Simulation summary

Task: estimate the r2SCAN+rVV10 result for a lone N atom on free-standing monolayer h-BN with one B vacancy whose 3 bordering atoms are exchanged for O (atom at the site where it lands).
Answer: out-of-plane distance from the sheet's midplane 2.65 Å, Bader charge q on the N atom -0.01 e, m_N within the PAW augmentation sphere 2.07 μ_B, d_min(guest N–sheet O) 3.07 Å, maximum atomic displacement Δr_max within the membrane 0.03 Å and magnetic moment from the integrated net spin density 3 μ_B

Task: estimate the r2SCAN+rVV10 result for single Zr atom on suspended h-BN monolayer with a tetravacancy centred on one N whose 6 edge atoms are each terminated by one H (at the relaxed adatom position) (remark: this method missed its lab check).
Answer: out-of-plane distance from the centre plane of the sheet 2.13 Å